Computed values

Calculations on RbNbS3 (Amm2, no. 38) (in the KNbS3 lattice) with DFT-HSE06 yield a calculated smallest direct gap of 1.560 eV.
With DD-PBE0+SOC, we obtain for Sr2AuBiO6 (C2/m, no. 12) a calculated smallest direct gap of 3.393 eV.